{"compound": "zinc-blende GaP", "space_group": "F-43m", "method": "PBEsol", "hole conductivity effective mass (directional harmonic mean) [m_0]": 0.206, "G_Hill [GPa]": 53.03, "Hill-averaged Young's modulus [GPa]": 131.7, "c11 [GPa]": 134.5, "c12 [GPa]": 60.27, "experiment": "hole mass = 0.6 m_e (cubic), shear modulus = 58 GPa (zincblende, isotropic polycrystal average), Young's modulus = 140 GPa, C11 = 141.2 GPa (zincblende, single crystal, 300 K, n-type, 1-8e16 cm-3), C12 = 62.5 GPa (cubic, single crystal)"}
{"compound": "ScAlN2", "space_group": "R3m", "system": "+1.6% [1-100] uniaxial strain", "method": "PBEsol", "hole conductivity effective mass (directional harmonic mean) [m_0]": 2.076, "G_Hill [GPa]": 57.23, "Hill-averaged Young's modulus [GPa]": 153.6, "ΔE vs. the undeformed cell [meV per atom]": 1.895, "axial stress under uniaxial loading (tensile positive) [GPa]": 3.197}